CsRbSnF6 in P3m1, No. 156 by PET-MAD-S 1.6+D3(BJ) (machine-learned potential) => polycrystalline shear modulus in the Voigt-Reuss-Hill approximation 15.21 GPa, Young's modulus E in the Hill approximation 38.88 GPa, elastic stiffness c11 51.23 GPa, elastic stiffness c12 22.20 GPa, elastic stiffness c13 18.02 GPa, elastic stiffness c33 44.93 GPa
Zr2CN (110) in P4/mmm, No. 123, 9.3 Å thick film by PBE => computed band gap 0.00 eV
stishovite (silica), (001) face, 6.7 Å thick film by r2SCAN+D3(BJ) => ionization potential (IP) 7.15 eV; vs measured: SiO2 (amorphous): ionisation energy 9.4 eV
PtCdPb in F-43m, No. 216 by MACE-MPA-0 (machine-learned potential) (remark: without LO-TO splitting) => highest phonon wavenumber at q = 0 (without LO–TO splitting) 98 cm⁻¹
In2GaAlO6 in P-6m2, neutral O vacancy (next to 3 Ga), 30-atom cell, from the pure elements by PBE => formation energy E_f 4.13 eV
C54 titanium digermanide (010), 8.5 Å thick film by PBEsol => work function 4.48 eV
BN in Fmm2, sheet, 5 layers by rev-vdW-DF2 => CBM depth below vacuum 2.26 eV; vs measured: BN (cubic, F-43m): electron affinity -0.3 eV
Sn6S3SeTe2 in P-1, No. 2, Se_S⁰ center (site 2 of 2), pure-element reservoirs, 24-atom supercell by LDA => formation energy E_f 0.24 eV
TlBiF4 in P21, neutral F vacancy (site 2 of 4), 24-atom cell by PBE (remark: doubtful) => highest spin magnetic moment among all atomic sites 0.413 μ_B
silver plumbite (Ag2PbO2) in C2/c, No. 15, N_O center, 12.5% N doping by PBE => a-axis length 8.810 Å, lattice constant b 9.187 Å, c 6.220 Å, ⟨d⟩ from the doped site to its 4 NNs 2.203 Å, volume change per atom 0.300 %
aluminum oxyfluoride (AlOF) in Pmmn, No. 59, ultrathin sheet, 2L by PBE+D3(BJ) => CBM depth below vacuum 2.31 eV
AlCl3, sheet by LDA => CBM depth below vacuum 2.54 eV
PbSi2C3 in Imm2, No. 44, Ga_Si center, 1 of 10 replaced by r2SCAN (remark: doubtful: it includes the strain energy of another functional's geometry) => ΔE_sub 1.97 eV
RuNiAl3 (100) in I4mm, No. 107, 10.7 Å thick film by PBE (remark: doubtful: it includes the strain energy of another functional's geometry) => surface energy σ 2.24 J/m2
L12 PtAu3 by AM05 (remark: doubtful) => density of states within about 0.4 eV of the Fermi energy 0.468 states/eV per atom
TiSnS4 (110) in Imma, No. 74, 12.5 Å thick film by PBEsol => ionization potential (IP) 6.01 eV
Hf3ZrCN3 in R3m, No. 160, Se_C center, 1 of 4 replaced by PBEsol => density of states within about 0.4 eV of the Fermi energy 0.284 states/eV per atom
NbWAl10 in P312, Ta substituting for Nb, 1 in 4 by PBE => a-axis length 4.951 Å, c 8.981 Å, ⟨d⟩ from the doped site to its 12 NNs 2.832 Å, volume change per atom -0.007 %
InCu3O2 in R-3m, Ni substituting for Cu, 1 in 12 by PBE => density of states within about 0.4 eV of the Fermi energy 0.208 states/eV per atom
Ge2SiN4 in Pm, No. 6, Si_Ge⁰ center (site 2 of 4), pure-element reservoirs, 28-atom supercell by PBEsol => formation energy E_f -2.61 eV
Al5PSb3As in Cm, No. 8 by PBEsol => formation energy -0.23 eV per atom
CuAlSiSe4 in I-4, neutral Al vacancy, 35-atom cell, from the pure elements by PET-OMat-S (machine-learned potential) => formation energy E_f 3.53 eV
AgAl3 in R-3m, No. 166 by PBEsol (remark: doubtful) => average Fermi velocity 9.723 10⁵ m/s
Al2AsP in P-4m2, No. 115, V_P⁰ center, pure-element reservoirs, 64-atom supercell by PBE+D3(BJ) (remark: doubtful: it includes the strain energy of another functional's geometry) => formation energy E_f 4.27 eV